First-principles data

Compound & Space group & Case & Theory & Remark & Result \\
\hline
SeTe$_{2}$ & P1, no. 1 & ε$_{biax}$ = -0.5% in the (001) plane & LDA & - & frequency of the lowest Γ-point optical mode (negative values denote imaginary frequencies) 52.73 cm⁻¹ \\
W2Ti2S7Se & P3m1 & +3% biaxial strain in the (0001) plane & HSE06+D3(BJ) & - & volume per atom 19 Å3/atom \\
SrTlO6I & P312 & - & CAM-B3LYP & - & theoretical bandgap energy 6.2 eV \\
ordered Bi$_{2}$Te$_{2}$Se$_{0.5}$S$_{0.5}$ & P2/m, no. 10 & - & SevenNet-0+D3(BJ) (machine-learned potential) & - & G$_{VRH}$ 11.91 GPa; Young's modulus E in the Hill approximation 32.54 GPa; highest Γ-point phonon frequency of the simulation cell 162.8 cm⁻¹; energy relative to the composition-weighted average of Bi$_{2}$Te$_{2}$Se and Bi$_{2}$Te$_{2}$S in their R-3m forms 1.753 meV atom⁻¹; VRH Poisson's ratio 0.366 \\
HgZnSe2 & Cm & - & MS-B86bl & - & theoretical bandgap energy 0.2 eV \\
HInSe$_{2}$ & R3m, no. 160 & - & PBEsol+D3(BJ) & doubtful & reciprocal of the direction-averaged inverse hole effective mass 0.713 m0; C11 71.86 GPa; C12 34.18 GPa; C13 39.41 GPa; C33 173.4 GPa \\
In$_{2}$AlN$_{2}$As & P3m1, no. 156 & - & GGA-PBEsol & without LO-TO splitting & top zone-centre optical mode 701 cm⁻¹ \\
WMoIrPt & Pmmm, no. 47 & - & optPBE-vdW & - & electronic density of states near the Fermi level (within about 0.2 eV) 0.638 states/eV per atom; mean carrier speed at the Fermi energy 4.638 10⁵ m/s \\
RhCu & P4mm, no. 99 & - & GGA-PBEsol & - & frequency of the lowest Γ-point optical mode (negative values denote imaginary frequencies) 85.37 cm⁻¹; phonon resistivity ρ$_{ph}$ perpendicular to c at room temperature 14.17 μΩ cm; e-ph resistivity at room temperature (I ∥ c) 19.96 μΩ cm; electron-phonon mass enhancement parameter λ 0.294; mean free path l$_{e}$ of conduction electrons at room temperature 5.596 nm \\
Ag$_{2}$MnSiS$_{3}$Se & Cm, no. 8 & - & GGA-PBEsol & - & S-wave velocity of the polycrystalline material 1.915 km/s; Debye temperature from elastic constants 232.4 K \\
ZrCu$_{2}$Cd & Fm-3m, no. 225 & cell parameters taken from ZrCu$_{2}$Ga & HSE06 & without LO-TO splitting & top zone-centre optical mode 232 cm⁻¹ \\
MgPd2Ag3 & P6/mmm & - & PET-OMat-S (machine-learned potential) & - & frequency of the lowest Γ-point optical mode (negative values denote imaginary frequencies) -51.04 cm⁻¹ \\
BaCaPtGa & R3m, no. 160 & - & WC & doubtful: it includes the strain energy of another functional's geometry & E$_{f}$ -0.7 eV atom⁻¹ \\
MgLa$_{3}$Y$_{2}$ & P4/mmm, no. 123 & - & r²SCAN & doubtful: it relaxed to a cell whose proportions differ from the given one's by over 8% & product of resistivity and electron mean free path in the ab plane 12.77 10⁻¹⁶ Ω m²; product of resistivity and electron mean free path along the c direction 28.14 10⁻¹⁶ Ω m²; VRH Poisson's ratio 0.304; polycrystalline longitudinal sound velocity 3.204 km/s; S-wave velocity of the polycrystalline material 1.698 km/s; Debye temperature from elastic constants 173.9 K \\
Ga3BP4 & P-4m2 & +0.75% biaxial strain in the (001) plane & QSGW & - & theoretical bandgap energy 1.7 eV \\
SrC$_{2}$N$_{2}$Se$_{2}$ & C2/c, no. 15 & cell parameters taken from CaC$_{2}$N$_{2}$Se$_{2}$ & HSE06 & - & theoretical bandgap energy 4.2 eV \\